| formula | case | theory | remark | result |
|---|---|---|---|---|
| InGaZnO4 in the amorphous phase | Ga atom (bonded to 4 O at 1.84 to 1.95 Å), pristine, quenched model 1 | r2SCAN with semicore states | such values missed their lab check; a learned potential made the glass | nuclear quadrupole coupling constant C_Q of ⁷¹Ga 20.1 MHz |
| α-cristobalite SiO2(101) terminated by 4.9 non-geminal single silanol groups per nm² | reaction Ta-O-H* + HfCl4 → Ta-O-HfCl3* + HCl (next cycle's ligand exchange; following O-H* + TaCl5 → O-TaCl4* + HCl and then O-TaCl4* + H2O → O-TaCl3(OH)* + HCl and then O-TaCl3(OH)* + H2O → O-TaCl2(OH)2* + HCl and then O-TaCl2(OH)2* + H2O → O-TaCl(OH)3* + HCl and then O-TaCl(OH)3* + H2O → O-Ta(OH)4* + HCl; the grafted Ta is bonded to one O and one OH of the surface), cell cross-section 1.63 nm² parallel to the surface | transition-state theory on ωB97M-V//r2SCAN+rVV10 | r2SCAN+rVV10 missed its lab check on barriers; a higher saddle may lie on the way; the products lie above the transition state | log10 k_ads→TS (k in s⁻¹) at 100 °C -1.9; log10 k_ads→TS (k in s⁻¹) at 200 °C 1.2; log10 k_ads→TS (k in s⁻¹) at 300 °C 3.2; log10 k_ads→TS (k in s⁻¹) at 400 °C 4.6 |